First-principles data

According to DFT-LDA, Ge1 Rh4 Ti1 Zn2 in P4/mmm (biaxially strained by -1% in the (001) plane) has a density of states within about 0.2 eV of the Fermi level of 0.281 states/eV per atom.

According to v2-sregTM, Ga1 Ni1 Pd1 Y2 in Imm2 (lattice fixed to that of Y2NiPdSi) (remark: doubtful: the average over energy may be far from the value at the Fermi level itself, and can even change the other way) has a density of states within about 0.2 eV of the Fermi level of 0.770 states/eV per atom.

According to SCAN+rVV10, HfTa6Nb2 in P-3m1 has a density of states within about 0.2 eV of the Fermi level of 1.260 states/eV per atom.

At the AM05 level, C2 La3 Sn1 in I4/mmm shows a density of states within about 0.2 eV of the Fermi level of 0.397 states/eV per atom.

At the SCAN+rVV10 level, Cd2 Ir1 O4 in P2/m (lattice fixed to that of Mn2IrO4) shows a density of states within about 0.2 eV of the Fermi level of 0.687 states/eV per atom and a largest spin moment on one atom of 0.001 μB.

According to r²SCAN, Ca2Ni2Al in Immm has a density of states within about 0.2 eV of the Fermi level of 0.478 states/eV per atom.

At the LAK level, Al1 N1 Ta1 in P4/nmm shows a density of states within about 0.2 eV of the Fermi level of 0.415 states/eV per atom.

According to HSE, ZrIr2Pt in P4/mmm has a density of states within about 0.2 eV of the Fermi level of 0.295 states/eV per atom and a mean Fermi velocity of 8.090 10⁵ m/s.

According to DFT-LDA, Ge1 Hf1 Ti1 in P4/nmm (biaxially strained by +3% in the (110) plane) has a density of states within about 0.2 eV of the Fermi level of 0.800 states/eV per atom.

According to GGA-PBEsol, Cu7Cd in Fm-3m (-0.75% uniaxial strain along [001]) has a density of states within about 0.2 eV of the Fermi level of 0.312 states/eV per atom, an energy relative to the unstrained cell of 0.145 meV/atom and a uniaxial stress, positive in tension of -0.511 GPa.

According to GGA-PBEsol, B20 manganese monosilicide in P213 ([001] axis strained by +1.5%, remaining dimensions unchanged) has a density of states within about 0.2 eV of the Fermi level of 0.679 states/eV per atom, a spin polarisation near the Fermi level of -39.31 %, a largest spin moment on one atom of 0.963 μB, an energy relative to the unstrained cell of 2.968 meV/atom and a uniaxial stress, positive in tension of 5.892 GPa. Measurements on unstrained MnSi (cubic B20, P213) find an ordered moment of 0.4 μB (for Mn, helimagnetic ordered state).

At the PBEsol+SOC level, LuPd5Al2 in I4/mmm (on the lattice of NpPd5Al2) shows a density of states within about 0.2 eV of the Fermi level of 0.274 states/eV per atom.